Computed values

Formula  Space group  System  Method  Defect formation enthalpy ΔH_f [eV]
tetragonal Ta₅Ge₃  #140  neutral V_Ta defect, 4c site (0, 0, 0), under Ta-rich conditions  r2SCAN  1.43